Calculated properties

* amorphous SiO2 with 4.1 OH per nm², etch step (*O)2SiF2 + Cl2(g) → (*O)SiClF2 + *OCl (Cl2 breaking the Si-O back bond; once the site has reacted with 1 HF), at the Si that starts bonded to F at 1.57, F at 1.58, O at 1.61 and O at 1.61 Å, whose 1.61 Å bond breaks, 1.45 nm² cell: HSE06-D3(BJ)//r2SCAN+rVV10 (remark: r2SCAN+rVV10 missed its lab check on barriers; a lower path may exist; one patch of a glass that a learned potential made; one site of one small amorphous model; the surface is metastable, as it has a lower form) activation energy from the adsorbed state 3.14 eV, E(TS) − E(separated reactants) 2.78 eV, backward barrier 1.83 eV, effective activation energy E_a,eff (greatest rise from any state to any later state) 3.14 eV